Boron incorporated on the gallium sublattice (BGa) in α-gallia (off-centre B configuration, q = +4, n_def = 1 × 10^20 cm^-3, phonon–electron scattering omitted, directional avg.) was studied in PBEsol (partly with r2SCAN force constants) + T-matrix and Boltzmann transport (remark: the same calculation in r2SCAN missed its lab check on dopants that give free carriers; the defect's scattering is probably a little low; rough, as an atom is too loosely held to be harmonic), where its reduction in lattice thermal conductivity at 300 K equals 41 % and its extra thermal resistivity at T = 300 K equals 46 m K/kW.